Compound & Space group & System & Functional & Result \\
\hline
TiIn3 & I4/mmm & - & rev-vdW-DF2 & density of states within about 0.2 eV of the Fermi level 0.538 states/eV per atom; mean Fermi velocity 4.279 10⁵ m/s \\
TlNbOBr$_{4}$ & C2 & applied [010]–[100] shear of +5.4% & rVV10 & energy relative to the unstrained cell 2.915 meV/atom; shear stress 0.626 GPa \\
TaVGe & Imma & - & HSE06 & lowest optical phonon at the zone centre (negative if imaginary) 104.7 cm⁻¹ \\
silicon monophosphide (SiP) & C2/m & +1.5% uniaxial strain parallel to [010] & r2SCAN+D3(BJ) & energy relative to the unstrained cell 2.258 meV/atom; uniaxial stress, positive in tension 2.343 GPa \\